{"compound": "Co3CuNi4", "space_group": "P2/m", "method": "PBEsol", "atomic volume [Å³ per atom]": 11}